DFT results

Crystal & Functional & Remark & Calculated Tauc bandgap Eg [eV] & Refractive index at a wavelength of 633 nm \\
\hline
a-(Y2O3)0.62(Ta2O5)0.32(Al2O3)0.06 & r²SCAN with HSE06's shift & a learned potential made the glass & 5.149 & 2.032 \\